Computed values

crystal, space group, system, method, remark, result
Y2ScTe2, P4/mbm, "Hf dopant on an Y site, sublattice concentration 1/12", DFT (PBEsol), -, ΔE_sub 1.47 eV
Hf3Zr3B3N2, Cm, -, HSE06 hybrid DFT, doubtful: it includes the strain energy of another functional's geometry, ΔH_f -1.07 eV atom⁻¹